Calculated properties

Crystal & System & Theory & Remark & Isotropic ³³S hyperfine coupling a [MHz] & Axial ³³S hyperfine coupling b (A∥ = a + 2b) [MHz] \\
\hline
GaN & Ga vacancy next to a S-for-N substitution ($\mathrm{V_{Ga}}$–$\mathrm{S_{N}}$), charge -1, spin 1/2, about C1 symmetry, nucleus: S with 3 Ga at 2.24 to 2.27 Å, part of the defect, 3.08 Å from the atom with the most spin & r2SCAN on HSE06 geometries & the isotropic part lacks core polarization & 13.4 & 2.43 \\
AlN & S-for-N substitution next to a Li-for-Al substitution ($\mathrm{S_{N}}$–$\mathrm{Li_{Al}}$), charge +1, spin 1, about Cs symmetry, nucleus: S with 3 Al at 2.22 to 2.25 Å and 1 Li at 2.27 Å, part of the defect, 3.03 Å from the atom with the most spin & DD-PBE0 on HSE06 geometries & the isotropic part lacks core polarization & 26.1 & 4.64 \\